DFT results

At the DFT (LDA) level, Ti4Pt4SnSi3 (space group P-43m) shows an enthalpy of mixing ΔH_mix from the F-43m end members TiPtSn and TiPtSi of 18.71 meV atom⁻¹ and a hole conductivity effective mass (directional harmonic mean) of 0.756 m_e.